DFT results

Task: estimate the r2SCAN+rVV10 result for Fe8 Nb1 Y1 Zr2 (P-4m2, no. 115).
Answer: crystallographic density D_x 7.57 g/cm3, energy relative to competing phases 35 meV/atom, E_coh 5.29 eV/atom and electronic DOS g(E_F) 0.66 per eV per atom

Task: estimate the r2SCAN result for orthorhombic YAlO3.
Answer: crystallographic density D_x 5.35 g/cm3, energy relative to competing phases -2 meV/atom and E_coh 6.88 eV/atom
Experiment gives YAlO3 (Pnma) a density of 5.37 g/cm³ (298 K, Ce-activated).

Task: estimate the r2SCAN result for Ba4 Ir2 O12 Ti1 (R-3m, no. 166).
Answer: crystallographic density D_x 7.52 g/cm3, energy relative to competing phases 8 meV/atom and E_coh 5.52 eV/atom

Task: estimate the r2SCAN+rVV10 result for Pt1 S2 Sn1 (I4/mmm, no. 139).
Answer: crystallographic density D_x 7.73 g/cm3, energy relative to competing phases 342 meV/atom, E_coh 4.19 eV/atom and electronic DOS g(E_F) 0.32 per eV per atom